First-principles data

Formula & Space group & Method & Remark & ω$_{max}$(Γ) [1/cm] \\
\hline
Ta$_{4}$HfW$_{5}$ & P4/mmm, #123 & GGA-PBEsol & without LO-TO splitting & 192 \\
CuGaCl4 & I-4 & WC & without LO-TO splitting & 353 \\
K$_{2}$ZrTaO$_{6}$ & Fm$\bar{3}$m, #225 & HSE & without LO-TO splitting & 873 \\
Cd$_{3}$PtAu$_{2}$ & P4/mmm, #123 & r²SCAN & without LO-TO splitting & 152 \\
α-NbO$_{2}$ & - & r²SCAN & without LO-TO splitting & 777 \\
Mg5Sn2 & C2/m & PET-OMAD-S (machine-learned potential) & without LO-TO splitting & 240 \\
CaMn$_{3}$SiGe$_{3}$O$_{12}$ & R$\bar{3}$, #148 & PET-OMat-S (machine-learned potential) & not the ground state; without LO-TO splitting & 709 \\
Rh$_{4}$AuPb$_{3}$ & P4/mmm, #123 & PET-OMat-S (machine-learned potential) & without LO-TO splitting & 148 \\
CsNbS2 & P-6m2 & PET-OMat-S (machine-learned potential) & without LO-TO splitting & 361 \\
LaPt$_{2}$Ni & P4/mmm, #123 & PET-OMat-S (machine-learned potential) & without LO-TO splitting & 165 \\
C10H8Br2Cl2N2Pd & P-1 & r2SCAN+D3(BJ) & without LO-TO splitting & 3217 \\
Ca$_{2}$LaPt$_{2}$PdGe$_{3}$ & Amm2, #38 & r²SCAN & without LO-TO splitting & 237 \\